Simulation summary

| crystal | system | functional | remark | result |
|---|---|---|---|---|
| clean CoSi₂(111) surface terminated by a Si-Co-Si trilayer | etch step CF4(g) → CF3 (on 1 Co) + F (on 1 Si) (CF4 breaking its C-F bond), 1.10 nm² supercell | r²SCAN+rVV10 | - | zero-point correction to the adsorption energy before reaction 0.01 eV; zero-point correction to the reaction energy (from the separated reactants to the product) -0.04 eV |
| clean GaSb(110) | reaction AsH2C(CH3)3(g) → AsH2* + C(CH3)3* (dissociative adsorption; AsH2 goes to the Ga atom and C(CH3)3 to the Sb atom) at two bonded surface atoms (bare Ga and bare Sb), 1.58 nm² cell | r²SCAN+rVV10 | - | zero-point correction to the adsorption energy before reaction 0.02 eV; zero-point correction to the reaction energy (from the separated reactants to the product) -0.03 eV |
| 4H-SiC(112̄0):H surface | reaction SiH4(g) + H* → SiH3* + H2(g) (exchange with a surface group; the molecule's Si atom gives one of its own H atoms to the leaving group, and takes the surface's) at a surface Si atom, cell area 1.07 nm² | r²SCAN+rVV10 | - | zero-point correction to the adsorption energy before reaction 0.03 eV; zero-point correction to the reaction energy (from the separated reactants to the separated products) -0.12 eV |
| amorphous InGaZnO4 with 6.9 OH per nm² | reaction O-H* + W(NtBu)2(NMe2)2 → O-W(NtBu)2(NMe2)* + HNMe2 (first ligand exchange), 1.16 nm² cell | r²SCAN+rVV10 | one patch of a glass that a learned potential made | zero-point correction to the adsorption energy before reaction -0.01 eV; zero-point correction to the reaction energy (from the separated reactants to the separated products) 0.04 eV |
| (0001)-oriented LaF₃ surface | ligand transfer F* + TaCl5 → Cl* + TaFCl4, which hands Cl to a top La atom (originally bonded to 9 F), 1.33 nm² supercell | r²SCAN+rVV10 | other bonds change too | zero-point correction to the adsorption energy before reaction 0.03 eV; zero-point correction to the reaction energy (from the separated reactants to the separated products) 0.01 eV |
| α-cristobalite SiO₂(101) slab with 4.9 single Si–OH groups per square nanometer of surface | reaction In-O-H* + TiCl4 → In-O-TiCl3* + HCl (next cycle's ligand exchange; following O-H* + InMe3 → O-InMe2* + CH4 and then O-InMe2* + H2O → O-InMe(OH)* + CH4 and then O-InMe(OH)* + H2O → O-In(OH)2* + CH4; the grafted In is bonded to one O and one OH of the surface), cell area 1.63 nm² | r²SCAN+rVV10 | the starting surface has a lower form | zero-point correction to the adsorption energy before reaction 0.05 eV |
| Ge(100)-(2×1) with 0.5 ML SH and 0.5 ML H, one of each per dimer, every SH on the same side of the dimer row | reaction S-H* + Ti(NMe2)4 → S-Ti(NMe2)3* + HNMe2 (first ligand exchange), 1.28 nm² supercell | r²SCAN+rVV10 | - | zero-point correction to the adsorption energy before reaction 0.01 eV; zero-point correction to the reaction energy (from the separated reactants to the separated products) 0.10 eV |
| H-Si(111) surface with each top Si atom singly terminated | etch step (*Si)SiBr3 + HF(g) → *SiH + SiBr3F(g) (HF breaking the last Si-Si back bond), cell area 1.15 nm² | r²SCAN+rVV10 | - | zero-point correction to the adsorption energy before reaction 0.04 eV; zero-point correction to the reaction energy (from the separated reactants to the separated products) 0.02 eV |
| sixfold-coordinated site on GaF₃(011̄2) | ligand transfer F* + TiCl4 → Cl* + TiFCl3, which hands Cl to a top Ga atom (originally bonded to 6 F), 2.01 nm² supercell | r²SCAN+rVV10 | - | zero-point correction to the adsorption energy before reaction 0.05 eV; zero-point correction to the reaction energy (from the separated reactants to the separated products) 0.00 eV |
| α-Al₂O₃(0001) bearing 15.3 bridging OH per nm² (hydroxylated) | reaction O-H* + SiF4 → O-SiF3* + HF (first ligand exchange), cell area 1.37 nm² | r²SCAN+rVV10 | includes a rearrangement of the surface | zero-point correction to the adsorption energy before reaction 0.02 eV |
| clean AlN(0001)-2×2 with Al adatoms | reaction Al(CH3)3(g) → Al(CH3)2* + CH3* (dissociative adsorption; Al(CH3)2 goes to the Al rest atom and CH3 to the Al adatom) at an adatom and the nearest rest atom (bare Al and bare Al), 1.00 nm² cell | r²SCAN+rVV10 | - | zero-point correction to the adsorption energy before reaction -0.01 eV |
| (110)-oriented MgF₂ surface | ligand transfer F* + Al(CH3)3 → CH3* + AlF(CH3)2, which hands CH3 to a top Mg atom (originally bonded to 5 F; already with 1 CH3 in place of as many F), 1.58 nm² supercell | r²SCAN+rVV10 | - | zero-point correction to the adsorption energy before reaction 0.03 eV |
| unpassivated TiN(100) surface | reaction GaMe3 → GaMe2* + Me* (dissociative adsorption), 1.16 nm² supercell | r²SCAN+rVV10 | its electronic state is in doubt | zero-point correction to the adsorption energy before reaction 0.02 eV; zero-point correction to the reaction energy (from the separated reactants to the product) -0.03 eV |
| (1̄11) surface of monoclinic HfO₂, hydroxylated with 2.3 terminal and 2.3 bridging OH per nm² | reaction O-H* + SiH3Cl → O-SiH3* + HCl (first ligand exchange), cell area 1.31 nm² | r²SCAN+rVV10 | - | zero-point correction to the adsorption energy before reaction 0.09 eV |
| hydroxylated hexagonal La2O3(0001), with 10.0 OH per nm² | etch step *La + *OH + HF(g) → *La-F + H2O(g) (HF turning OH into H2O), cell area 1.20 nm² | r²SCAN+rVV10 | the surface has many forms, and lower ones may exist; the surface is metastable, as it has a lower form | zero-point correction to the adsorption energy before reaction 0.05 eV; zero-point correction to the reaction energy (from the separated reactants to the separated products) 0.01 eV |
| hydroxylated bixbyite In₂O₃(111) with 3.4 bridging OH/nm² | reaction OH* + H2O2 → OOH* + H2O (surface group's replacement), 1.78 nm² supercell | r²SCAN+rVV10 | - | zero-point correction to the adsorption energy before reaction 0.08 eV; zero-point correction to the reaction energy (from the separated reactants to the separated products) -0.03 eV |
| β-phase Si₃N₄(0001) with mixed surface termination, 6.0 NH₂ plus 6.0 NH per nm² | etch step (*N)2(*NH)SiF + HBr(g) → (*N)2SiBrF···*NH2 (HBr adding across the Si-N back bond (to *NH)), 1.50 nm² supercell | r²SCAN+rVV10 | a proton is already shared or passed in the adsorbed state | zero-point correction to the adsorption energy before reaction 0.17 eV |
| unpassivated clean GaAs(110) surface | reaction CCl4(g) → CCl3* + Cl* (dissociative adsorption; CCl3 goes to the As atom and Cl to the Ga atom) at two top atoms that face each other across a trough (bare Ga and bare As), 1.35 nm² supercell | r²SCAN+rVV10 | - | zero-point correction to the adsorption energy before reaction 0.01 eV; zero-point correction to the reaction energy (from the separated reactants to the product) 0.01 eV |